Simulation summary

According to HSE, Sr₂LaBeO₅ (Pnma, #62) has a calculated VBM–CBM gap of 0.98 eV.